Within rev-vdW-DF2//r2SCAN+rVV10, RuCp2 adsorbed on α-cristobalite SiO2(101) with 4.9 single silanols per nm² (associative (non-dissociative) adsorption at 0.61 nm⁻²) (remark: the same calculation in r2SCAN+rVV10 missed its lab check) is found to have an electronic adsorption energy ΔE_ads, exothermic negative of -0.69 eV.